Simulation summary

| Crystal | Space group | Case | Functional | Mean atomic volume [A^3/atom] |
|---|---|---|---|---|
| Ga5As2Sb3 | R3m | -3% uniaxial strain along [0001] | r²SCAN+D3(BJ) | 26 |